Computed values

When NF3 on the α-cristobalite SiO2(101) facet with 4.9 Si–CH3 moieties per nm² (coverage 0.61 per nm², intact) is calculated with ωB97M-V//r2SCAN+rVV10 (remark: not checked against measurements; at best metastable, as a reacted form is lower in r2SCAN+rVV10), the adsorption energy (negative if bound) is -0.19 eV.
We ran RPBE-D3//r2SCAN+rVV10 on PMe3 adsorbed on hydroxylated α-Al2O3(0001), with 15.3 bridging OH per nm² (coverage 0.73 per nm², intact) (remark: not checked against measurements) and found that its adsorption energy (negative if bound) is -0.63 eV.
When HfCl4 adsorbed on Si(100)-(2×1), with one Cl on each dimer atom (coverage 0.85 per nm², intact) is calculated with RPA+rSE@PBEsol//r2SCAN+rVV10 (remark: not checked against measurements), the adsorption energy (negative if bound) is -0.34 eV.
We ran RPBE-D3//r2SCAN+rVV10 on SiHMe3 adsorbed on hydroxylated monoclinic HfO2(-111), with 2.3 terminal OH and 2.3 bridging OH per nm² (coverage 0.76 per nm², intact) (remark: not checked against measurements) and found that its adsorption energy (negative if bound) is -0.72 eV.